First-principles data

glassy AlF3, reaction Al(py)2* + 3 F* → Al vacancy + AlF3(py)2(g) (py = pyridine) at a top Al atom (originally bonded to 5 F), 1.39 nm² cell; rev-vdW-DF2//r²SCAN+rVV10 (remark: not checked against measurements; a state may be metastable; one site of one small amorphous model); etch product desorption energy 3.81 eV
fluorinated (-111) surface of monoclinic HfO2 with 18.3 F atoms per nm², reaction Hf(CH3COO)4* → Hf vacancy + Hf(CH3COO)4(g) at a top Hf atom (originally bonded to 6 F; already out on the surface, 6.3 Å from its lattice site), in a rebuilt form of the surface, 1.31 nm² cell; rev-vdW-DF2//r²SCAN+rVV10 (remark: not checked against measurements; crowded by its periodic images; includes a rearrangement of the surface; the surface has many rebuilt forms, and lower ones may exist; the surface is metastable, as it has a lower form); etch product desorption energy 3.51 eV